{"compound": "Al/N co-doped 4H-SiC (N_Al = 10^20.2 cm⁻³, N_N = 10^19 cm⁻³, T_growth = 1600 °C, anion share = 1)", "method": "VASP (PBEsol)", "base-10 logarithm of the hole concentration per cm³": 19.71, "acceptor depth [eV]": 0.160, "base-10 logarithm of the compensating charge per cubic centimeter": 18.18, "thermodynamic supersaturation [eV]": 0.0352}
{"compound": "SnS, doped with 10^19.95 cm⁻³ K, grown at 500 °C with anion share 0.98", "method": "VASP (PBEsol)", "base-10 logarithm of the hole concentration per cm³": 19.99, "base-10 logarithm of the compensating charge per cubic centimeter": 13.92, "thermodynamic supersaturation [eV]": 0.0186}
{"compound": "GaAs grown at 850 °C (anion share 0.55) with Zn at a doping level of 10^19.15 cm⁻³", "method": "HSE (33% exact exchange) defect energies in mass action", "base-10 logarithm of the hole concentration per cm³": 19.15, "thermodynamic supersaturation [eV]": -0.421}